First-principles data

single Au adatom on monolayer h-BN under 1.5% of biaxial tension by r2SCAN+rVV10 => minimum adatom–B distance at the TS of the lowest-barrier hop 2.44 Å, perpendicular height at the transition state for the most favourable hop, referenced to the clean surface's highest atom 2.49 Å, net atomic charge from Bader analysis at the saddle of the easiest hop -0.06 e, magnitude of the adatom's Hirshfeld spin moment at the transition state of the lowest-barrier hop 0.80 μB